Computed values

compound	system	functional	remark	lowest-energy charge state throughout the 4H-SiC gap [e]
polar-face SiO2/4H-SiC structure with one Si atom near the interface replaced by C	SiO2/4H-SiC interface #1 (Si-face, (0001)), 1.7 Å on the amorphous SiO2 side, bonded to 4 O	HSE06	one site in one model; shallow levels aren't counted	0.00